Computed values

r2SCAN with HSE06 band edges gives interstitial strontium (Sr_i) in Sr2ZrO4 (strontium zirconium oxide) (space group Pbam) (in the growth that favours it most) (remark: further charges may be stable) a formation energy (charge +1, Fermi level at VBM) of -0.34 eV.

r2SCAN with HSE06 band edges gives a calcium-on-lanthanum substitution (CaLa) in hexagonal La2O3 (in the growth that favours it most) (remark: further charges may be stable) a formation energy (charge +1, Fermi level at VBM) of 0.36 eV.

r2SCAN with HSE06 band edges gives a lanthanum-on-barium substitution (LaBa) in Ba3ZnON2 (space group P4/mmm) (site 2h at 0.5 0.5 0.28, in the growth that favours it most) (remark: further charges may be stable) a formation energy (charge +1, Fermi level at VBM) of -0.80 eV and a formation energy (charge 0, Fermi level at VBM) of 0.48 eV.

r2SCAN with HSE06 band edges gives an aluminum-on-niobium antisite (AlNb) in Ba2AlNbO6 (barium aluminum niobium oxide) (space group Fm-3m) (in the growth that favours it most) a formation energy (charge -1, Fermi level at VBM) of 4.14 eV and a formation energy (charge -2, Fermi level at VBM) of 5.42 eV.

r2SCAN with HSE06 band edges gives a platinum-on-titanium substitution (PtTi) in rutile TiO2 (space group P42/mnm) (in the growth that favours it most) a formation energy (charge +2, Fermi level at VBM) of -1.09 eV, a formation energy (charge +1, Fermi level at VBM) of -0.41 eV and a formation energy (charge 0, Fermi level at VBM) of 0.42 eV.

r2SCAN+rVV10 with HSE06 band edges gives S vacancy in RbPaS3 (space group Pm-3m) (in the growth that favours it most) (remark: further charges may be stable) a formation energy (charge 0, Fermi level at VBM) of 1.88 eV.

r2SCAN with HSE06 band edges gives a chlorine-on-oxygen substitution (ClO) in Ba2Y2O5 (barium yttrium oxide) (space group C2/m) (site 2a at 0 0 0, in the growth that favours it most) (remark: further charges may be stable) a formation energy (charge +1, Fermi level at VBM) of -1.50 eV.

r2SCAN with HSE06 band edges gives interstitial Ca in Ca4SiN4 (space group P21/c) (in the growth that favours it most) (remark: further charges may be stable) a formation energy (charge +2, Fermi level at VBM) of -0.44 eV.